Simulation summary

When famatinite Cu3SbS4 (I-42m, No. 121) is calculated with r²SCAN, the α_s (opaque sample) is 69 %, the visible transmittance T_vis at a film thickness of 10 nm is 57 %, the width of the photon-energy range with hyperbolic dispersion is 0.00 eV and the average interband ε₂ between 800 and 2500 nm is 12.
We ran r²SCAN on Ca2Ru2CAs2 (C2/m) and found that its absorptive part of the interband relative permittivity at 0.5 eV is 25, its absorptive part of the interband relative permittivity at 0.75 eV is 18, its absorptive part of the interband relative permittivity at 1 eV is 14, its absorptive part of the interband relative permittivity at 1.25 eV is 16, its absorptive part of the interband relative permittivity at 1.5 eV is 12 and its absorptive part of the interband relative permittivity at 2 eV is 15.
We ran r²SCAN on Hf2TiPt (P4/mmm) and found that its optical dielectric constant (real part, 633 nm) is -5.2 and its optical dielectric constant (imaginary part, 633 nm) is 25.
When BaMo2O16P4 (P21/c, No. 14) is calculated with r2SCAN+U, the electric field gradient V_zz at Ba is -18.8 ×10²¹ V/m², the electric field gradient asymmetry η at the barium nucleus is 0.92, the magnitude of e²qQ/h at the Ba site is 107 MHz, the frequency of the uppermost Ba NQR line is 60.7 MHz, the electric field gradient V_zz at Mo is 4.48 ×10²¹ V/m² and the electric field gradient asymmetry η at the molybdenum nucleus is 0.85.
We ran r2SCAN+rVV10 shifted to the HSE06 gap on the rubidium potassium tin arsenide RbKSn2As2 (P3m1, No. 156) and found that its computed blueshift of the absorption onset from the bandgap is 0.28 eV, its direct absorption edge (α = 10 μm⁻¹) is 2.18 eV, its α at 589 nm (direct transitions only) is 9.1 per μm and its theoretical maximum power conversion efficiency of a 0.5 μm thick solar cell from direct absorption is 21.7 %.
When Ba2GeSe4 (Ama2, No. 40) is calculated with r2SCAN+rVV10, the density of states effective mass for electrons is 0.51 m_0, the conduction-band effective DOS at 300 K is 9.2e+18 cm^-3, the gap to the next-higher conduction band is 0.51 eV, the effective hole mass is 1.4 m_0, the hole density-of-states effective mass is 1.7 m_0 and the effective valence band density of states (300 K) is 5.7e+19 cm^-3.
When FeBeGe2O6 (C2/c, No. 15) is calculated with r2SCAN+U, the m_e* along a is 0.40 m_0, the b-axis electron effective mass is 0.41 m_0 and the effective electron mass along c* is 0.44 m_0.
When Mn2NbTe3 (P21/m) is calculated with r2SCAN+rVV10, the enthalpy of formation is -0.5 eV per atom.
When the dysprosium manganese germanide DyMn2Ge2 (I4/mmm, No. 139) is calculated with r²SCAN, the bare plasma frequency ω_pl is 1.71 eV, the r.m.s. Fermi speed is 1.90 ×10⁵ m/s, the resistivity–mean free path product (ρλ) is 37.0 ×10⁻¹⁶ Ω m², the smallest intraband plasma frequency is 1.55 eV, the max. plasma freq. is 1.99 eV and the ρλ along the most favorable axis is 35.3 ×10⁻¹⁶ Ω m².
When the cesium lead chromium chloride Cs2PbCrCl6 (I4/m, No. 87) is calculated with r2SCAN+U+rVV10, the E_hull is 20 meV per atom, the ρ is 4.07 g/cm3 and the formation enthalpy with spin-orbit coupling is -1.739 eV per atom.
When intermetallic Mn6CoRu (Cmmm, No. 65) is calculated with r²SCAN, the Mn 3d contribution to N(E_F) in states per eV per Mn atom is 0.28, the Co 3d contribution to N(E_F) in states per eV per Co atom is 0.12 and the Ru 4d contribution to N(E_F) in states per eV per Ru atom is 0.19.
When intermetallic LaCuZn2Ga (Imm2, No. 44) is calculated with r²SCAN, the electron occupation of the 5d subshell per lanthanum atom is 2.5, the centroid of the occupied La 5d PDOS (E_F = 0) is -2.05 eV, the electron occupation of the 4f subshell per lanthanum atom is 0.2, the centroid of the occupied La 4f PDOS (E_F = 0) is -1.53 eV, the electron occupation of the 3d subshell per copper atom is 9.7 and the centroid of the occupied Cu 3d PDOS (E_F = 0) is -3.12 eV.
When intermetallic YMgSn2 (I-42m, No. 121) is calculated with r²SCAN, the CIELAB lightness L* is 81, the a* is 0.00, the b* (CIELAB color) is -1 and the metric chroma C*_ab is 1.
We ran r²SCAN on the lanthanum manganese copper nitride La2MnCuN (P4/mmm, No. 123) and found that its C_abs/V of a small sphere in water (400–700 nm) is 23 μm²/μm³ and its C_abs/V of a small sphere in water (700–1350 nm) is 8.1 μm²/μm³.
When ZrCu3Al2 (P6/mmm) is calculated with r²SCAN, the d ln μ/d ln V of the magnetic moment μ is 1.25 and the bulk modulus of elasticity is 134 GPa.
When YAgSe2 (P-3m1) is calculated with r²SCAN, the bandgap pressure coefficient α_P is -64.1 meV/GPa, the computed volume deformation potential of the band gap a_V is 3.91 eV, the computed logarithmic volume derivative of the minimum direct bandgap is 3.88 eV and the bulk modulus of elasticity is 61.0 GPa.
We ran r²SCAN on Sr2Pd3Ga (P63/mmc) and found that its computed electronic band gap is 0.0 eV.
When BeGeBr4 (Cmcm) is calculated with r2SCAN+rVV10, the a-axis hole effective mass is 0.31 m_0, the m*_h,∥c is 8.8 m_0 and the b-axis hole mass m_h,b is 11 m_0.
We ran r²SCAN on the hafnium zirconium palladium arsenide Hf2ZrPd4As4 (Pm, No. 6) and found that its mean Bader effective charge Q_B of Hf is 1.76 e, its mean Bader effective charge Q_B of Zr is 1.67 e, its mean Bader effective charge Q_B of Pd is -0.47 e and its mean Bader effective charge Q_B of As is -0.83 e.
When Mg6Pd (Cmcm) is calculated with r²SCAN, the optical dielectric constant (real part, 633 nm) is -24 and the optical dielectric constant (imaginary part, 633 nm) is 15.
When HoRu3B2 (P6/mmm) is calculated with r²SCAN, the electric field gradient V_zz at Ru is -6.79 ×10²¹ V/m², the electric field gradient asymmetry η at the ruthenium nucleus is 0.76, the magnitude of e²qQ/h at the Ru site is 75.6 MHz, the frequency of the uppermost Ru NQR line is 20.8 MHz, the electric field gradient V_zz at B is -0.18 ×10²¹ V/m² and the electric field gradient asymmetry η at the boron nucleus is 0.00.
When Ba2CmWO6 (C2/m, No. 12) is calculated with r2SCAN+U, the total magnetic moment is 0.00 μB per formula unit.
When LaY7Sc2 (Immm) is calculated with r²SCAN, the bulk elastic modulus is 38 GPa.
We ran r2SCAN+rVV10 on the calcium yttrium telluride CaYTe2 (R-3m, No. 166) and found that its electron occupation of the 4d subshell per yttrium atom is 2.2, its electron occupation of the 5s subshell per tellurium atom is 1.7, its centroid of the occupied Te 5s PDOS (E_F = 0) is -12.68 eV, its electron occupation of the 5p subshell per tellurium atom is 4.9 and its centroid of the occupied Te 5p PDOS (E_F = 0) is -4.31 eV.